First-principles data

ScInN2 [No. 122], using the InGaN2 cell parameters | r²SCAN | computed bandgap energy 2.60 eV
ZnCo2Nb [No. 225] | r²SCAN | computed bandgap energy 0.00 eV
InNi2PdSb [No. 156] | r²SCAN | computed bandgap energy 0.00 eV
ZnAg2GeTe4 [No. 121] | HSE06 (remark: doubtful) | computed bandgap energy 0.37 eV
SnZr2S2Se4 [No. 156], uniaxial ε_[11-20] = +2.4%, ε_⊥ = 0 | LDA (remark: doubtful: the gap is so narrow that the bands may be crossed or inverted) | computed bandgap energy 0.07 eV
AlAgMgTe3 [No. 8] | HSE03 | computed bandgap energy 1.41 eV
AlWNbTi [No. 99], under an applied pressure of 2.5 GPa | revTPSS | computed bandgap energy 0.00 eV
LaLuCu2O2Se2 [P4mm], +2% biaxial strain in the (100) plane | PBEsol+U | computed bandgap energy 1.02 eV
Ga2Na2S2TeSe [No. 6] | PBEsol0 | computed bandgap energy 1.80 eV
PbGe [C2/m], at 2 GPa | TM | computed bandgap energy 0.00 eV
V4Ba5O15 [No. 164], using the Ba5Nb4O15 cell parameters | HLE17 | computed bandgap energy 1.28 eV
AlGa3In2Sb6 [No. 25] | HSE06 | computed bandgap energy 0.60 eV
SnLa2Se4 [No. 12] | HSE06 | computed bandgap energy 1.62 eV
Ta2NbRh9 [P-3m1] | optB88-vdW | computed bandgap energy 0.00 eV
Ru2ZrSi [No. 225], under an applied pressure of 6 GPa | EV93 | computed bandgap energy 0.34 eV
GaIn5P4Sb2 [No. 21], ε_[010] = +0.5%, uniaxial | LDA | computed bandgap energy 0.00 eV
1T-palladium ditelluride, ε_[11-20] = +2%, uniaxial | HSE06 | computed bandgap energy 0.00 eV; vs experiment: unstrained PdTe2 (C6, P-3m1): band gap 0 eV (a metal, no gap)
CdTiO3 [Cmc21] | HSE12 | computed bandgap energy 4.19 eV; vs experiment: CdTiO3 (phase not stated): band gap 2.8 eV
Cu2Ca3 [No. 71] | HISS (remark: doubtful: it relaxed to a cell whose proportions differ from the given one's by over 8%) | computed bandgap energy 0.00 eV
Cd3ZnMg2Se4Te2 [No. 1] | optB88-vdW | computed bandgap energy 1.10 eV
SrSc2TiO6 [P-3m1] | DD-r2SCANH | computed bandgap energy 3.82 eV
CdZnSnSe4 [I-4] | HSE06 | computed bandgap energy 1.79 eV
Au3Ti [No. 69] | HSE03 | computed bandgap energy 0.00 eV
ZnMgS2 [No. 26] | MS0 | computed bandgap energy 3.45 eV